Au7Pd5Ca [Imm2]; r2SCAN meta-GGA; density of electronic states at εF: 0.42 per eV per atom
VCaB4 [P6/mmm]; r2SCAN meta-GGA; density of electronic states at εF: 0.39 per eV per atom
Cu5Pd4Rh [P4/mmm]; r2SCAN meta-GGA; density of electronic states at εF: 0.58 per eV per atom
GaPt4La2As3 [P-4m2]; r2SCAN meta-GGA; density of electronic states at εF: 0.37 per eV per atom
In8IrSc2 [P4/mmm]; r2SCAN meta-GGA; density of electronic states at εF: 0.37 per eV per atom
Pd5MgAs2 [C2/m]; r2SCAN meta-GGA; density of electronic states at εF: 0.39 per eV per atom
Ir12Ca2Si7 [P-6]; r2SCAN meta-GGA; density of electronic states at εF: 0.28 per eV per atom
FeTb2Si2 [C2/m]; r2SCAN meta-GGA; density of electronic states at εF: 0.45 per eV per atom
InTi2C [R3m]; r2SCAN meta-GGA; density of electronic states at εF: 0.28 per eV per atom
CrV3Hf2 [R-3m]; r2SCAN meta-GGA; density of electronic states at εF: 1.38 per eV per atom
LaSc2NiIr2Sn3 [Amm2]; r2SCAN meta-GGA; density of electronic states at εF: 0.39 per eV per atom
Co2DyB2 [I4/mmm]; r2SCAN meta-GGA; density of electronic states at εF: 0.28 per eV per atom
Ga2Mn5Si [I4/mmm]; r2SCAN meta-GGA; density of electronic states at εF: 0.44 per eV per atom
Mo3W2Si3 [Ibam]; r2SCAN meta-GGA; density of electronic states at εF: 0.47 per eV per atom
Ga8Cu4La [I4/mmm]; r2SCAN meta-GGA; density of electronic states at εF: 0.31 per eV per atom
ZnK3F6 [P21/c]; r2SCAN meta-GGA; density of electronic states at εF: 0.69 per eV per atom
CaAu3AlSn [C2/c]; r2SCAN meta-GGA; density of electronic states at εF: 0.29 per eV per atom
Ga4Cu3Hf2 [Cmce]; r2SCAN meta-GGA; density of electronic states at εF: 0.30 per eV per atom
Ti5Sc [P-62m]; r2SCAN meta-GGA; density of electronic states at εF: 0.80 per eV per atom
Au4Pd4Ti [I4/mmm]; r2SCAN meta-GGA; density of electronic states at εF: 0.26 per eV per atom
Ga3Ni5Ge2 [Cmcm]; r2SCAN meta-GGA; density of electronic states at εF: 0.36 per eV per atom
AlCo3Fe5Nb3 [P3m1]; r2SCAN meta-GGA; density of electronic states at εF: 0.95 per eV per atom
Sn2AsS [R-3m]; r2SCAN meta-GGA; density of electronic states at εF: 0.49 per eV per atom
Sc3SbPO [P21/m]; r2SCAN meta-GGA; density of electronic states at εF: 0.39 per eV per atom
Zn4MgLa5 [P4/mmm]; r2SCAN meta-GGA; density of electronic states at εF: 0.96 per eV per atom
AgYbSi [P-62m]; r2SCAN meta-GGA; density of electronic states at εF: 1.74 per eV per atom
Co8LaSi5 [I4/mcm]; r2SCAN meta-GGA; density of electronic states at εF: 0.35 per eV per atom
Zn2Ni2Nb [Cmmm]; r2SCAN meta-GGA; density of electronic states at εF: 0.55 per eV per atom
AgCa8N4 [I4/m]; r2SCAN meta-GGA; density of electronic states at εF: 0.24 per eV per atom
Au2Co2La5 [P-1]; r2SCAN meta-GGA; density of electronic states at εF: 0.76 per eV per atom
BaLiGe2 [Pnma]; r2SCAN meta-GGA; density of electronic states at εF: 0.22 per eV per atom
ZnBa2N [Pnma]; r2SCAN+rVV10; density of electronic states at εF: 0.47 per eV per atom